| Crystal | Space group | System | Functional | Remark | Result |
|---|---|---|---|---|---|
| CsKNa₂Mg₄Bi₄ | I4mm | - | TASK | - | mean electron mass 0.19 electron masses |
| Ba2SnTiO6 | Fm-3m | - | MACE-MPA-0 (machine-learned potential) | - | volume 13.8 Å³ per atom |
| Cs₃Rb₃Bi₂ | P3m1 | under biaxial strain of +1.6% in the (0001) plane, other dimensions fixed | vdW-DF2 | - | calculated band gap 0.00 eV |
| Ag₅Cu | P4/mmm | - | DFT (r2SCAN) | - | density of states within about 0.2 eV of the Fermi level 0.260 states/eV per atom; shear modulus (Hill average) 25.94 GPa; Young's modulus (Hill average) 72.15 GPa; elastic constant C11 149.2 GPa; elastic constant C12 79.28 GPa; elastic constant C13 103.0 GPa |
| CrMnAs₂ | Pmn2₁ | ε_biax = -0.5% in the (100) plane | hybrid DFT (HSE06) | doubtful: it relaxed to a cell whose proportions differ from the given one's by over 8% | volume 17.6 Å³ per atom |
| BaCa3Ge4O12 | Pm | -2.4% biaxial strain in the (100) plane | hybrid DFT (HSE06) | - | calculated smallest direct gap 3.310 eV |
| Na₂O | Fd-3m | - | r2SCAN0 | - | calculated band gap 3.14 eV |
| In3GaAl3N7 | R3m | - | DFT (r2SCAN) | - | volume 12.7 Å³ per atom |
| LiNbS₂ | P-6m2 | - | PBEsol+DMFT | - | largest lasting moment of a d shell in the paramagnet 0.000 μB; largest instantaneous moment of a d shell 1.655 μB |
| As2OS2 | P4/nmm | - | TASK | - | calculated band gap 0.00 eV |
| SrCaSn₂O₆ | P4/mmm | lattice fixed to that of BaCaSn₂O₆ | GW (G₀W₀@HSE06) | - | calculated band gap 3.76 eV |
| FeNi₉Zn₂ | P4/mmm | under 5 GPa | DFT-PBEsol | - | density of states within about 0.4 eV of the Fermi level 1.042 states/eV per atom; spin polarisation near the Fermi level -31.48 %; largest spin moment on one atom 2.586 μB |